[WOF3(H2O)2] (solvent: water), distorted octahedral, doublet by ωB97M-V/SMD//B3LYP-D4 with no outer waters => lowest W–F Wiberg bond index 0.59, largest Wiberg index of any bond between tungsten and fluorine 0.62, Wiberg bond order between W and the oxo ligand 1.87, minimum W–water Wiberg bond order 0.21, largest W–O(water) Wiberg bond index 0.37
[WF7]- (solvent: water), capped octahedral, singlet by ωB97M-V/SMD//B3LYP-D4 with no outer waters => lowest W–F Wiberg bond index 0.67, largest Wiberg index of any bond between tungsten and fluorine 0.72